DFT results

When ScPt5B [P4/mmm] is calculated with r²SCAN, the average interband contribution to Im(ε) in the 800–2500 nm range is 21.

When Ca4Au [Pm-3m] is calculated with r²SCAN, the average interband contribution to Im(ε) in the 800–2500 nm range is 27.

We ran r²SCAN on V3Cr3Mn2 [Pmmm] and found that its average interband contribution to Im(ε) in the 800–2500 nm range is 28.

We ran r2SCAN+rVV10 on ThSb2 [P4/nmm] and found that its average interband contribution to Im(ε) in the 800–2500 nm range is 18.

We ran r²SCAN on Zr3CBi [Cmcm] and found that its average interband contribution to Im(ε) in the 800–2500 nm range is 30.

When Ca4RuIr2 [C2/m] is calculated with r²SCAN, the average interband contribution to Im(ε) in the 800–2500 nm range is 9.5.

We ran r²SCAN on Hf2TaNi9 [P4/mmm] and found that its average interband contribution to Im(ε) in the 800–2500 nm range is 19.

We ran r²SCAN on ordered Zr0.25Ti0.75Sb0.5As0.5 [P3m1] and found that its average interband contribution to Im(ε) in the 800–2500 nm range is 33.

We ran r²SCAN on BaAu11Ga [C2/m] and found that its average interband contribution to Im(ε) in the 800–2500 nm range is 50.

When NbNi6Cu [P-6m2] is calculated with r²SCAN, the average interband contribution to Im(ε) in the 800–2500 nm range is 62.

We ran r²SCAN on ZrTa2Ru [Immm] and found that its average interband contribution to Im(ε) in the 800–2500 nm range is 27.

When Nb4NiRh4 [I4/mmm] is calculated with r²SCAN, the average interband contribution to Im(ε) in the 800–2500 nm range is 49.

We ran r²SCAN on YAgSb2 [P4/nmm] and found that its average interband contribution to Im(ε) in the 800–2500 nm range is 17.

When Hf4SnGe [P4/mcc] is calculated with r²SCAN, the average interband contribution to Im(ε) in the 800–2500 nm range is 24.

When HfNbAu [P4/nmm] is calculated with r²SCAN, the average interband contribution to Im(ε) in the 800–2500 nm range is 25.

We ran r²SCAN on CaZrPt2Ga2 [P-3m1] and found that its average interband contribution to Im(ε) in the 800–2500 nm range is 20.

We ran r²SCAN on Hf4RhZn3 [P4/mmm] and found that its average interband contribution to Im(ε) in the 800–2500 nm range is 32.

When Ti3PdC [I4/mcm] is calculated with r²SCAN, the average interband contribution to Im(ε) in the 800–2500 nm range is 30.

We ran r²SCAN on La2Pd17 [R-3m] and found that its average interband contribution to Im(ε) in the 800–2500 nm range is 47.

We ran r²SCAN on LaMgRh [Pnma] and found that its average interband contribution to Im(ε) in the 800–2500 nm range is 42.

We ran r²SCAN on ZrNiSi2 [Immm] and found that its average interband contribution to Im(ε) in the 800–2500 nm range is 37.

When Au5CdAl2 [Immm] is calculated with r²SCAN, the average interband contribution to Im(ε) in the 800–2500 nm range is 38.

We ran r2SCAN+rVV10 on Pd2ZrSe3 [P2_1/m] and found that its average interband contribution to Im(ε) in the 800–2500 nm range is 13.

When Li3Rh2Zn [Fddd] is calculated with r²SCAN, the average interband contribution to Im(ε) in the 800–2500 nm range is 31.